{"formula": "H-covered GaP(001)-2×2", "case": "neutral Mg atom on Ga's site, one H per dimer, 1.18 nm² cell", "xc": "r2SCAN+rVV10", "mean distance from Mg in the second atomic layer to its bonded host neighbours [Å]": 2.55, "⟨d(Mg–host)⟩, layer 4 [Å]": 2.51, "average Mg–host bond length for Mg in the sixth atomic layer [Å]": 2.47, "mean length of the Mg atom's bonds to the host (in the eighth atomic layer) [Å]": 2.47, "mean length of the Mg atom's bonds to the host (in the tenth atomic layer) [Å]": 2.46}